Simulation summary

Q: What does hybrid DFT (HSE06) give for Sb adatom on free-standing monolayer 2H-MoSe2 (remark: such sites, shapes and spins missed their lab check)?
A: The h_Sb above the outer atomic plane (q = 0) is 3.40 Å, the Bader partial charge on the Sb atom, cell charge 0 is 0.04 e, the μ_spin, net, at charge -1 is 0.0 μ_B, the minimum Sb–Se distance for defect charge -1 is 2.45 Å, the h_Sb above the outer atomic plane (q = -1) is 2.44 Å and the Bader partial charge on the Sb atom, cell charge -1 is -0.09 e.